First-principles data

GaV7(101) surface (space group #139), V-terminated, with V, V, V, V, V and V beneath | r²SCAN | workfunction 3.9 eV